aqueous Ga(OH)₂(H₂O)-AsH₂ + HF reaction (Ga–As cleavage, GaAs cluster model), 1 further explicit water, 1 mol/L etchant, metal-first pathway (the new group binds the metal first) by r2SCAN-D4/SMD//B3LYP-D4 (remark: this method missed its lab check; includes the metal's uptake of water; the metal may hold too few waters) → relative Gibbs energy of the pre-reactive complex (25 °C, separated reactants as zero) -13.5 kJ mol⁻¹, ΔG(separated reactants → TS1) for Ga-F formation with 2 H transfers at 25 °C 15.6 kJ mol⁻¹, G(first intermediate) − G(separated reactants) at 25 °C (intermediate with the bond intact and a new non-water group on the metal) -30.4 kJ mol⁻¹, free energy of the second transition state (3 hydrogen transfers) with respect to the isolated reactants at 25 °C 32.5 kJ mol⁻¹, Gibbs energy of the 2nd intermediate with respect to the infinitely separated reactants at 25 °C (bond retained, new group other than water coordinated to the metal) 3.6 kJ mol⁻¹, relative Gibbs energy of the post-reaction complex (25 °C, separated reactants as zero) -7.6 kJ mol⁻¹
aqueous Si-O bond cleavage by the HF + H₃O⁺ pair in the silylated oxide or low-k film cluster model Si(CH₂Cl)(CH₃)₂-OSiH₃, reactants plus 3 explicit H2O, preformed etchant complex conc. 1 M, direct non-adduct route by PBE0-D3(BJ)/SMD//B3LYP-D4 (remark: this method missed its lab check) → relative Gibbs energy of the pre-reactive complex (25 °C, separated reactants as zero) 26.9 kJ mol⁻¹, relative Gibbs energy of the TS at 25 °C (Si-F formation, Si-O cleavage and 3 H transfers, separated reactants = 0) 86.5 kJ mol⁻¹, relative Gibbs energy of the post-reaction complex (25 °C, separated reactants as zero) 19.8 kJ mol⁻¹
edge-site SiH-H Si-H oxidation on a ten-atom H-terminated silicon cage (Si(100) cluster model) by H₂O₂ with NH₃, aqueous, 3 additional explicit water molecules, 1 M preassociated etchant, stepwise oxidation by ωB97M-V/C-PCM//B3LYP-D4 (remark: this method missed its lab check) → relative Gibbs energy of the pre-reactive complex (25 °C, separated reactants as zero) 40.3 kJ mol⁻¹, free energy of the Si–O bond-forming transition state TS1 relative to the isolated reactants at 25 °C 74.6 kJ mol⁻¹, ΔG(separated reactants → intermediate adduct) at 25 °C 53.8 kJ mol⁻¹, relative Gibbs energy of the post-reaction complex (25 °C, separated reactants as zero) -379.3 kJ mol⁻¹
the aqueous cleavage of the Si-C bond of SiF3-CH2CH2SiH3 (a cluster model of SiC or SiCO) by HF2⁻, 3 further explicit waters, etchant at 1 mol/L, associative path by LC-ωPBE-D3(BJ)/SMD//B3LYP-D4 (remark: this method missed its lab check) → relative Gibbs energy of the pre-reactive complex (25 °C, separated reactants as zero) 36.9 kJ mol⁻¹, free energy of the Si–F bond-forming transition state TS1 relative to the isolated reactants at 25 °C 37.9 kJ mol⁻¹, relative free energy ΔG of the adduct IM1 at 25 °C (separated reactants taken as zero) 8.6 kJ mol⁻¹, Gibbs free energy of TS2 (Si–F bond formation with H transfer) relative to the separated reactants at 25 °C 44.2 kJ mol⁻¹, Gibbs energy ΔG of the 2nd intermediate (addition complex) relative to the infinitely separated reactants at 25 °C 37.3 kJ mol⁻¹, free-energy level of the third transition state relative to the separated reactants, Si-C bond scission with H transfer, 25 °C 116.1 kJ mol⁻¹
aqueous Zn(OH)(H₂O)₂-SH + H₃PO₄ reaction (Zn–S cleavage, ZnS cluster model), explicit solvation by 3 further H2O, 1 mol dm⁻³ etchant, mechanism in which the metal first coordinates the new ligand by ωB97M-V/C-PCM//B3LYP-D4 (remark: this method missed its lab check; includes the metal's uptake of water; the metal may hold too few waters) → relative Gibbs energy of the pre-reactive complex (25 °C, separated reactants as zero) -47.6 kJ mol⁻¹, free energy of the Zn–O bond-forming transition state TS1 relative to the isolated reactants at 25 °C -34.8 kJ mol⁻¹, relative Gibbs energy ΔG of the intermediate (bond uncleaved, incoming non-water group bound to the metal, 25 °C, separated reactants as zero) -66.7 kJ mol⁻¹, Gibbs free energy of TS2 (Zn–S bond cleavage) relative to the separated reactants at 25 °C -13.8 kJ mol⁻¹, relative Gibbs energy of the post-reaction complex (25 °C, separated reactants as zero) -17.5 kJ mol⁻¹
silicon oxidation by aqueous H₂O₂ in the cluster approximation (Si-Si bond of SiH₂(SiH₃)-SiH₃), 1 mol/L etchant, direct one-step oxidation, no extra explicit H2O by PBE0-D3(BJ)/SMD//B3LYP-D4 (remark: this method missed its lab check) → relative Gibbs energy of the pre-reactive complex (25 °C, separated reactants as zero) 24.6 kJ mol⁻¹, transition-state Gibbs free energy relative to separated reactants, formation of 2 Si-O bonds with Si-Si and O-O cleavage at 25 °C 163.5 kJ mol⁻¹, relative Gibbs energy of the post-reaction complex (25 °C, separated reactants as zero) -451.1 kJ mol⁻¹
cleavage of the Si–O bond in Si(OH)₂F-OH by HF in combination with HCl, in aqueous solution, associative mechanism, 3 additional explicit waters, preformed etchant complex at 1 mol/L by DLPNO-CCSD(T)/CBS//B3LYP-D4 plus ωB97M-V/SMD solvation (remark: this method missed its lab check) → relative Gibbs energy of the pre-reactive complex (25 °C, separated reactants as zero) 16.1 kJ mol⁻¹, G(TS1) − G(separated reactants) for Si–F bond formation with H transfer at 25 °C 47.6 kJ mol⁻¹, relative free energy ΔG of the adduct IM1 at 25 °C (separated reactants taken as zero) 22.5 kJ mol⁻¹, Gibbs energy ΔG of the 2nd intermediate (addition complex) relative to the infinitely separated reactants at 25 °C 5.5 kJ mol⁻¹, G(TS3, Si-O breaking) − ΣG(isolated reactants) at 25 °C 11.7 kJ mol⁻¹, relative Gibbs energy of the post-reaction complex (25 °C, separated reactants as zero) -13.4 kJ mol⁻¹
aqueous cleavage of the Ge-H bond of Ge(GeH3)3-H (a cluster model of germanium) by acid hydrolysis with H3O⁺, adduct-free direct pathway, 1 M etchant, 3 added explicit waters by LC-ωPBE-D3(BJ)/SMD//B3LYP-D4 (remark: this method missed its lab check) → relative Gibbs energy of the pre-reactive complex (25 °C, separated reactants as zero) 33.1 kJ mol⁻¹, transition-state Gibbs energy with respect to the separated reactants at 25 °C (Ge-O bond forming, Ge-H bond breaking, 2 hydrogen transfers) 149.6 kJ mol⁻¹, relative Gibbs energy of the post-reaction complex (25 °C, separated reactants as zero) 34.9 kJ mol⁻¹
pure-water hydrolysis of Si-O in Si(CH₂CH₂CF₃)(OH)₂-OSiH₃, a cluster model of a low-κ film or a silane monolayer, pure water, 3 explicit water molecules added, via the associative pathway by ωB97M-V/SMD//B3LYP-D4 (remark: this method missed its lab check) → relative Gibbs energy of the pre-reactive complex (25 °C, separated reactants as zero) 11.0 kJ mol⁻¹, ΔG(separated reactants → intermediate adduct) at 25 °C 103.9 kJ mol⁻¹, relative Gibbs energy of the post-reaction complex (25 °C, separated reactants as zero) 27.8 kJ mol⁻¹
NH₃-assisted Si-N hydrolysis step in aqueous etching of SiCN (modeled by the Si(CH₃)(OH)₂-NHSiH₃ cluster), extra explicit waters: 3, etchant: 1 M, mechanism: associative by r2SCAN-D4/SMD//B3LYP-D4 (remark: this method missed its lab check) → relative Gibbs energy of the pre-reactive complex (25 °C, separated reactants as zero) 15.7 kJ mol⁻¹, G(TS1) − G(separated reactants) for Si–O bond formation with H transfer at 25 °C 56.9 kJ mol⁻¹, relative free energy ΔG of the adduct IM1 at 25 °C (separated reactants taken as zero) 58.8 kJ mol⁻¹, ΔG of TS2 vs. separated reactants (H transfer, 25 °C) 65.5 kJ mol⁻¹, Gibbs energy ΔG of the 2nd intermediate (addition complex) relative to the infinitely separated reactants at 25 °C 36.9 kJ mol⁻¹, relative Gibbs energy of the post-reaction complex (25 °C, separated reactants as zero) -24.6 kJ mol⁻¹
aqueous Si(OSiH₃)F₂-OSiH₃ + H₃PO₄ reaction (Si–O cleavage, SiO₂ cluster model), extra explicit waters: 6, etchant: 1 M, mechanism: associative by LC-ωPBE-D3(BJ)/SMD//B3LYP-D4 (remark: this method missed its lab check) → relative Gibbs energy of the pre-reactive complex (25 °C, separated reactants as zero) 28.9 kJ mol⁻¹, ΔG(separated reactants → TS1) for Si-O formation with 2 H transfers at 25 °C 52.2 kJ mol⁻¹, relative free energy ΔG of the adduct IM1 at 25 °C (separated reactants taken as zero) 34.0 kJ mol⁻¹, free energy of the second transition state (3 hydrogen transfers) with respect to the isolated reactants at 25 °C 59.9 kJ mol⁻¹, Gibbs energy ΔG of the 2nd intermediate (addition complex) relative to the infinitely separated reactants at 25 °C 61.0 kJ mol⁻¹, G(TS3, Si-O breaking) − ΣG(isolated reactants) at 25 °C 67.5 kJ mol⁻¹
cleavage of the In–N bond by aqueous F⁻ in the In(OH)₂(H₂O)-NHIn(OH)₂(H₂O) cluster model of InN, explicit solvation by 3 further H2O, 1 mol dm⁻³ etchant, mechanism in which the metal first coordinates the new ligand by LC-ωPBE-D3(BJ)/SMD//B3LYP-D4 (remark: this method missed its lab check; includes the metal's uptake of water; the metal may hold too few waters; forms with a further bridge, which can be much lower, were left out) → relative Gibbs energy of the pre-reactive complex (25 °C, separated reactants as zero) -11.4 kJ mol⁻¹, free energy of the In–F bond-forming transition state TS1 relative to the isolated reactants at 25 °C 16.6 kJ mol⁻¹, Gibbs free energy of TS2 (In–N bond cleavage) relative to the separated reactants at 25 °C 42.2 kJ mol⁻¹, relative Gibbs energy of the post-reaction complex (25 °C, separated reactants as zero) -31.2 kJ mol⁻¹
aqueous cleavage of the Ge-Ge bond of Ge(OGeH3)(GeH3)2-GeH3 (a cluster model of germanium under its native oxide) by HF, adduct-free direct pathway, 1 M etchant, 3 added explicit waters by ωB97M-V/C-PCM//B3LYP-D4 (remark: this method missed its lab check) → relative Gibbs energy of the pre-reactive complex (25 °C, separated reactants as zero) 28.8 kJ mol⁻¹, G(TS1) − G(separated reactants) for Ge–F formation, Ge–Ge cleavage and H transfer at 25 °C 159.5 kJ mol⁻¹, ΔG of the intermediate vs. separated reactants (bond broken, new group bound to the center, 25 °C) 143.0 kJ mol⁻¹, relative Gibbs energy of the post-reaction complex (25 °C, separated reactants as zero) 18.6 kJ mol⁻¹
aqueous Si-O bond cleavage by the H₃PO₄ + H₃O⁺ pair in the silylated oxide or low-k film cluster model Si(CH₃)₃-OSi(OH)₃, reactants plus 3 explicit H2O, preformed etchant complex conc. 1 M, direct non-adduct route by ωB97M-V/SMD//B3LYP-D4 (remark: this method missed its lab check) → relative Gibbs energy of the pre-reactive complex (25 °C, separated reactants as zero) 27.0 kJ mol⁻¹, relative Gibbs energy of the post-reaction complex (25 °C, separated reactants as zero) 17.4 kJ mol⁻¹
reaction of HCl with the titanium silicate model compound Ti(OSiH₃)₂(OH)-OSiH₃ to break the Ti–O bond under aqueous conditions, with 3 extra waters treated explicitly, 1 mol L⁻¹ preassembled etchant, metal first coordinates the incoming group by LC-ωPBE-D3(BJ)/SMD//B3LYP-D4 (remark: this method missed its lab check; includes the metal's uptake of water; the metal may hold too few waters; forms with a further bridge, which can be much lower, were left out) → relative Gibbs energy of the pre-reactive complex (25 °C, separated reactants as zero) -19.4 kJ mol⁻¹, free energy of the Ti–Cl bond-forming transition state TS1 relative to the isolated reactants at 25 °C 28.5 kJ mol⁻¹, relative Gibbs energy ΔG of the intermediate (bond uncleaved, incoming non-water group bound to the metal, 25 °C, separated reactants as zero) 2.4 kJ mol⁻¹, Gibbs free energy of TS2 (Ti–O bond cleavage) relative to the separated reactants at 25 °C 29.1 kJ mol⁻¹, relative Gibbs energy of the post-reaction complex (25 °C, separated reactants as zero) 11.6 kJ mol⁻¹
wet chemical oxidation of the Si-Ge bond in SiGe (cluster model Si(GeH₃)(OH)₂-GeH₃) by HO₂⁻ in water, multistep oxidation in 1 M etchant with 2 extra explicit solvent waters by ωB97M-V/C-PCM//B3LYP-D4 (remark: this method missed its lab check) → relative Gibbs energy of the pre-reactive complex (25 °C, separated reactants as zero) -17.8 kJ mol⁻¹, ΔG(separated reactants → intermediate adduct) at 25 °C -22.5 kJ mol⁻¹, relative free energy ΔG of transition state 2 (H transfer accompanying Ge–O formation and rupture of Si–Ge and O–O) at 25 °C with the separated reactants taken as zero -4.3 kJ mol⁻¹, relative Gibbs energy of the post-reaction complex (25 °C, separated reactants as zero) -480.2 kJ mol⁻¹
aqueous cleavage of the In-O bond of In(OH)2(H2O)-OSn(OH)3 (a cluster model of an oxide of In, Ga, Zn or Sn, such as IGZO or ITO) by oxalic acid, explicit solvation by 3 further H2O, 1 mol dm⁻³ etchant, mechanism in which the metal first coordinates the new ligand by PBE0-D3(BJ)/SMD//B3LYP-D4 (remark: this method missed its lab check; includes the metal's uptake of water; the metal may hold too few waters; forms with a further bridge, which can be much lower, were left out) → relative Gibbs energy of the pre-reactive complex (25 °C, separated reactants as zero) -46.5 kJ mol⁻¹, free energy of the In–O bond-forming transition state TS1 relative to the isolated reactants at 25 °C -18.4 kJ mol⁻¹, G(first intermediate) − G(separated reactants) at 25 °C (intermediate with the bond intact and a new non-water group on the metal) -109.3 kJ mol⁻¹, Gibbs energy of the 2nd intermediate with respect to the infinitely separated reactants at 25 °C (bond retained, new group other than water coordinated to the metal) -139.2 kJ mol⁻¹, relative Gibbs energy of the post-reaction complex (25 °C, separated reactants as zero) -43.5 kJ mol⁻¹
reaction of aqueous OH⁻ with Si(SiH₃)₃-Cl (a cluster model of Si after halogen etching) that breaks the Si-Cl bond, no further explicit waters, etchant at 1 mol/L, direct path with no adduct by LC-ωPBE-D3(BJ)/SMD//B3LYP-D4 (remark: this method missed its lab check; with so few waters the separated reactants lie too high, so the etchant seems too reactive) → relative Gibbs energy of the pre-reactive complex (25 °C, separated reactants as zero) 20.4 kJ mol⁻¹, relative Gibbs energy of the post-reaction complex (25 °C, separated reactants as zero) -118.0 kJ mol⁻¹
aqueous HF₂⁻ attack on the Si-H bond of SiH₂(SiH₃)-H, a cluster model of silicon, in the presence of NH₄⁺, associative mechanism, 3 additional explicit waters, preformed etchant complex at 1 mol/L by ωB97M-V/SMD//B3LYP-D4 (remark: this method missed its lab check) → relative Gibbs energy of the pre-reactive complex (25 °C, separated reactants as zero) 33.4 kJ mol⁻¹, G(TS1) − G(separated reactants) for Si–F bond formation with H transfer at 25 °C 73.9 kJ mol⁻¹, ΔG(separated reactants → intermediate adduct) at 25 °C 69.6 kJ mol⁻¹, Gibbs free energy ΔG at 25 °C of the second transition state, in which the Si–H bond breaks and hydrogen is transferred, referenced to infinitely separated reactants 76.0 kJ mol⁻¹, relative Gibbs energy of the post-reaction complex (25 °C, separated reactants as zero) -52.9 kJ mol⁻¹
HCl-induced rupture of the Zn–O bond of Zn(OH)(H₂O)₂–OSn(OH)₃ in aqueous medium (cluster representing an oxide of In, Ga, Zn or Sn, like IGZO or ITO), with 3 extra waters treated explicitly, 1 mol L⁻¹ preassembled etchant, metal first coordinates the incoming group by PBE0-D3(BJ)/SMD//B3LYP-D4 (remark: this method missed its lab check; includes the metal's uptake of water; the metal may hold too few waters; forms with a further bridge, which can be much lower, were left out) → relative Gibbs energy of the pre-reactive complex (25 °C, separated reactants as zero) -122.5 kJ mol⁻¹, free energy of the Zn–Cl bond-forming transition state TS1 relative to the isolated reactants at 25 °C -118.1 kJ mol⁻¹, relative Gibbs energy ΔG of the intermediate (bond uncleaved, incoming non-water group bound to the metal, 25 °C, separated reactants as zero) -143.7 kJ mol⁻¹, Gibbs free energy of TS2 (Zn–O bond cleavage) relative to the separated reactants at 25 °C -114.8 kJ mol⁻¹
the aqueous cleavage of the Ge-Ge bond of Ge(OH)-Ge at a corner of a ten-atom cage cut from germanium and capped with H, as on a (111) face (a cluster model of germanium) by water, 3 further explicit waters, in pure water, associative path by ωB97M-V/C-PCM//B3LYP-D4 (remark: this method missed its lab check) → relative Gibbs energy of the pre-reactive complex (25 °C, separated reactants as zero) 26.7 kJ mol⁻¹, relative free energy ΔG of the adduct IM1 at 25 °C (separated reactants taken as zero) 134.2 kJ mol⁻¹, ΔG(separated reactants → Int2) at 25 °C, with the bond cleaved and a new substituent on the central atom 142.8 kJ mol⁻¹, ΔG(INT3) vs. separated reactants (bond broken, new group on the center, 25 °C) 141.6 kJ mol⁻¹, relative Gibbs energy of the post-reaction complex (25 °C, separated reactants as zero) 37.1 kJ mol⁻¹
cleavage of the indium-nitrogen (In-N) bond of the InN model cluster In(OH)₂(H₂O)-NHIn(OH)₂(H₂O) by H₂O₂ in water, the O-O bond of H₂O₂ remaining whole, explicit solvation by 3 further H2O, 1 mol dm⁻³ etchant, mechanism in which the metal first coordinates the new ligand by LC-ωPBE-D3(BJ)/SMD//B3LYP-D4 (remark: this method missed its lab check; includes the metal's uptake of water; the metal may hold too few waters; forms with a further bridge, which can be much lower, were left out) → relative Gibbs energy of the pre-reactive complex (25 °C, separated reactants as zero) -31.9 kJ mol⁻¹, G(TS1) − G(separated reactants) for In–O bond formation with H transfer at 25 °C -8.1 kJ mol⁻¹, relative Gibbs energy ΔG of the intermediate (bond uncleaved, incoming non-water group bound to the metal, 25 °C, separated reactants as zero) -28.6 kJ mol⁻¹, Gibbs free energy of TS2 (In–N bond cleavage) relative to the separated reactants at 25 °C 31.6 kJ mol⁻¹, relative Gibbs energy of the post-reaction complex (25 °C, separated reactants as zero) -40.7 kJ mol⁻¹
aqueous Sn(OH)-OSnOH + H₃PO₄ reaction (Sn–O cleavage, SnO cluster model), explicit solvation by 3 further H2O, 1 mol dm⁻³ etchant, mechanism in which the metal first coordinates the new ligand by PBE0-D3(BJ)/SMD//B3LYP-D4 (remark: this method missed its lab check; includes the metal's uptake of water; the metal may hold too few waters; forms with a further bridge, which can be much lower, were left out) → relative Gibbs energy of the pre-reactive complex (25 °C, separated reactants as zero) -106.2 kJ mol⁻¹, free energy of the Sn–O bond-forming transition state TS1 relative to the isolated reactants at 25 °C -94.1 kJ mol⁻¹, relative Gibbs energy ΔG of the intermediate (bond uncleaved, incoming non-water group bound to the metal, 25 °C, separated reactants as zero) -121.2 kJ mol⁻¹, relative Gibbs energy of the post-reaction complex (25 °C, separated reactants as zero) -103.0 kJ mol⁻¹
hydrolytic cleavage of Si(CH₃)₂(OH)-OH (model cluster for low-k SiOCH) at its Si–O bond with the aid of H₃PO₄ in aqueous medium, adduct-free direct pathway, 1 M etchant, 3 added explicit waters by ωB97M-V/SMD//B3LYP-D4 (remark: this method missed its lab check) → relative Gibbs energy of the pre-reactive complex (25 °C, separated reactants as zero) 10.7 kJ mol⁻¹, transition-state Gibbs energy measured from the separated reactants, for formation of one Si-O bond, breaking of another and transfer of H, 25 °C 83.4 kJ mol⁻¹, relative Gibbs energy of the post-reaction complex (25 °C, separated reactants as zero) 17.0 kJ mol⁻¹